DFT results

According to a mean-field microkinetic model on r2SCAN+rVV10//rev-vdW-DF2 (worse than guessing on published processes), thermal ALD of ruthenium films on Ru(0001) from RuCl4, with Zn(C2H5)2 as the second reactant (doses: 10 Pa for 2 s then 100 Pa for 10 s, with 5 s purges) (remark: this model missed its lab check; the precursor may be bound too weakly, as this method favours another spin; no growth of Ru, with solid C favoured; that may be false, as this functional puts deposition too far uphill; the co-reactant alone keeps depositing its own metal; not yet steady) has a net Ru growth per cycle at 100 °C of 0.018 atoms/nm².